DFT results

Cl_O–Ge_Al in α-Al2O3 in R-3c, no. 167 (most stable geometry for each charge state) was studied in DD-r²SCAN (remark: the supercell may bias an open shell's anisotropy; not checked against measurements), where its biaxial strain coefficient of the formation energy ((001) plane, tensile strain positive) in charge state -1, Fermi energy at the valence-band maximum equals -862 meV/%, its rate of change of the formation energy with uniaxial-stress tensile strain along [100], q = -1, Fermi energy at the valence band edge, lowest value over orientations equals -344 meV/% and its max ∂E_form/∂ε for [100] uniaxial stress, tension positive, maximum taken over orientations, charge state q = -1, εF = VBM equals -262 meV/%. Within rev-vdW-DF2, a single Mn dopant replacing a host atom 0.7 Å under the Mo(111) surface (remark: this method missed its lab check on pure metals) is found to have a formation energy of substitutional Mn with respect to an isolated Mn atom and elemental solid Mo of -3.80 eV and an energy change on moving the impurity to this site from an equivalent site 5.2 Å below the surface of -0.50 eV.